First-principles data

With r²SCAN+rVV10//rev-vdW-DF2, we obtain for the reaction CO2* → CO* + O* on Ru(0001) precovered with 11.8 O per nm² (1.02 nm² cell) (remark: not checked against measurements) a reaction energy with each species adsorbed separately of -0.26 eV.
Calculations on the reaction MoO2(acac)2 → C10H13MoO6* + H* (by C-H scission; MoO2(acac)2 = bis(acetylacetonato)dioxomolybdenum) at a full inhibitor layer of (dimethylamino)trimethylsilane (bound by SiMe3(NMe2) → SiC5H14N* + ½ H2; 2.0 per nm²) on clean Mo(110) surface (supercell area of 1.54 nm²) with optB88-vdW//r²SCAN+rVV10 (remark: not checked against measurements; the inhibitors move aside, over an unknown barrier) yield a reaction energy with the products still adsorbed, referenced to the separated reactants of -4.74 eV.